DFT results

We ran r²SCAN+rVV10 on ZnAl2Se2S2 (C2, no. 5) and found that its LTC in the direction of easiest heat flow at 300 K from the phonon Boltzmann equation at the r2SCAN level is 12.03 W/m·K.

We ran r2SCAN on Na4CuO3 (Cc) (temperature: 300) (remark: without scattering by spins) and found that its LTC in the direction of easiest heat flow at 300 K from the phonon Boltzmann equation at the r2SCAN level is 1.24 W/m·K, its r2SCAN-BTE orientationally averaged lattice thermal conductivity at 300 K in the isotopically pure limit is 1.15 W/m·K, its r2SCAN phonon thermal conductivity in the a direction at 300 K from Boltzmann transport theory is 1.05 W/m·K, its lattice thermal conductivity along the b axis at 300 K (BTE, r2SCAN) is 1.15 W/m·K and its κph ∥ c (300 K, BTE, r2SCAN) is 1.20 W/m·K.

When GaGeI (Cmcm, no. 63) is calculated with r²SCAN+rVV10, the LTC in the direction of easiest heat flow at 300 K from the phonon Boltzmann equation at the r2SCAN level is 10.07 W/m·K.

When Nd3GaO6 (Cmc2_1, no. 36) is calculated with r2SCAN, the LTC in the direction of easiest heat flow at 300 K from the phonon Boltzmann equation at the r2SCAN level is 5.80 W/m·K.

We ran r²SCAN+rVV10 on BiAl2Se4 (P4/nnc, no. 126) and found that its LTC in the direction of easiest heat flow at 300 K from the phonon Boltzmann equation at the r2SCAN level is 4.91 W/m·K.

When Mg2SnGeP4 (I-4, no. 82) is calculated with r2SCAN, the LTC in the direction of easiest heat flow at 300 K from the phonon Boltzmann equation at the r2SCAN level is 19.37 W/m·K.

When Ag3Hg2In3Te8 (P-4, no. 81) is calculated with r2SCAN, the LTC in the direction of easiest heat flow at 300 K from the phonon Boltzmann equation at the r2SCAN level is 0.90 W/m·K.

We ran r2SCAN on HgBeSe2 (I-42d) and found that its LTC in the direction of easiest heat flow at 300 K from the phonon Boltzmann equation at the r2SCAN level is 1.57 W/m·K.